Computed values

With DFT (r2SCAN), we obtain for an I(Se) center in Hg4S2SeTe [Pmm2, #25] (site fraction 1/4) a length of lattice vector a of 4.397 Å, a b lattice parameter of 8.752 Å, a lattice parameter c of 6.221 Å, an average bond length at the dopant site (4 nearest neighbors) of 3.099 Å and a change in cell volume per atom of 2.785 %.
Calculations on BaAgF6 [R-3m, #166] with DFT (r2SCAN) yield a length of lattice vector a of 7.524 Å, a lattice parameter c of 7.186 Å, a ρ_calc of 5.078 g/cm3, a nearest-neighbor distance averaged over all atoms of 2.088 Å and a shortest interatomic distance of 1.986 Å.
Calculations on AgGaSTe [I212121, #24] with DFT (r2SCAN) yield a length of lattice vector a of 5.867 Å, a b lattice parameter of 6.290 Å and a lattice parameter c of 11.15 Å.
Calculations on Zr4SiC2 [Cmcm, #63] with DFT (r2SCAN) yield a length of lattice vector a of 3.443 Å, a b lattice parameter of 11.25 Å, a lattice parameter c of 11.71 Å, a ρ_calc of 6.110 g/cm3, a nearest-neighbor distance averaged over all atoms of 2.361 Å and an average distance d_avg from Zr to the 2 nearest atoms of 2.334 Å.